DFT results

Within DFT (r2SCAN), Mg on In's site next to Zn on In's site in bixbyite In2O3 (Ia-3) (charge 0, on the In site with 6 O at 2.13 to 2.23 Å) is found to have a Bader atomic charge at a single In site (distance to defect centre: 3.0 Å) of 1.92 e, an O QTAIM charge (single atom, 3.1 Å from the defect centre, lower-valued of 2 site types there) of -1.27 e, an O QTAIM charge (single atom, 3.1 Å from the defect centre, higher-valued of 2 site types there) of -0.78 e, a Bader atomic charge at a single O site (distance to defect centre: 3.5 Å) of -1.29 e, a Bader atomic charge at a single O site (distance to defect centre: 3.8 Å) of -1.34 e and a Bader atomic charge at a single In site (distance to defect centre: 4.3 Å) of 1.94 e.
An In atom (in a molecule with no bond to the surface; bonded to 3 C) of intact adsorbed InMe3 on Ru(0001) fully covered with fcc-site H (areal coverage of 0.99 per square nanometer) was studied in r²SCAN on r²SCAN+rVV10 geometries (remark: a charge-transfer final state, so the main line may lie higher), where its Q_Bader of In (final state, incl. core-hole charge) equals 1.43 e and its Bader electron gain ΔN of the adsorbate in response to core ionization (overestimates the transferred charge) equals 0.44.
single indium atom on free-standing graphene with a C monovacancy under a 2% biaxial tensile strain (at its adsorption site) was studied in r²SCAN+rVV10, where its Bader charge on the In atom equals 0.64 e, its m_Hirshfeld(In) equals 0.27 μB, its net magnetic moment (spin) equals 3 μB and its closest In–C distance equals 2.44 angstrom.
Within DFT (r2SCAN), migration of the In interstitial in NbSi2 (P6222, hexagonal) is found to have a Bader charge on In at the saddle point of -0.24 e, an In magnetic moment at the saddle point of 0 μB, a V_rel (saddle point) of 29.0 Å3, a shortest In–Si separation in the transition-state geometry of 2.39 angstrom and a shortest In–Nb separation in the transition-state geometry of 2.63 angstrom.
Within DFT (r2SCAN), C replacing P adjacent to O replacing P in cubic InP (F-43m, cubic) (charge 0, atom: In with 1 C at 2.18 Å and 2 P at 2.55 to 2.56 Å, 2.2 Å from the defect) is found to have a ground-state q_Bader(In) of 0.88 e and an In Bader charge variation ΔQ with respect to the perfect lattice of 0.06 e.
Interstitial In in Mo2C (Pbcn) was studied in DFT (r2SCAN), where its Bader charge on In equals 0.13 e, its local magnetic moment on In equals 0 μB, its relaxation volume equals 20.1 Å3, its nearest In–Mo separation equals 2.52 angstrom and its nearest In–C separation equals 2.59 angstrom.
In migration by the interstitial mechanism in Ta2N (P-31m) was studied in DFT (r2SCAN), where its Bader charge of In in the lowest-energy configuration equals -0.80 e, its μ(In) in the lowest-energy state equals 0 μB, its ΔV_rel (ground state) equals 25.9 Å3 and its shortest In-Ta distance in the lowest-energy state equals 2.48 angstrom.
Within DFT (r2SCAN), In migration by the interstitial mechanism in MoC (P-6m2) is found to have a Bader charge on In at the saddle point of 0.37 e, an In magnetic moment at the saddle point of 0 μB, a V_rel (saddle point) of 25.8 Å3, a shortest In–C separation in the transition-state geometry of 2.01 angstrom and a shortest In–Mo separation in the transition-state geometry of 2.37 angstrom.
substitutional In on the Ta site in amorphous Ni50Ta50 (site-averaged) was studied in DFT (r2SCAN) (remark: a learned potential made the glass), where its Bader charge on the In atom equals -0.12 e, its atomic volume of In from Bader analysis equals 17.0 Å3, its In magnetic moment equals 0 μB and its separation of the indium atom from its closest neighbor equals 2.50 angstrom.
Within r²SCAN+rVV10, an isolated In atom on suspended defect-free single-layer 2H-WSe2, strained 4% biaxially in tension (at its adsorption site) is found to have a Bader charge on the In atom of 0.67 e and a closest In–Se distance of 2.97 angstrom.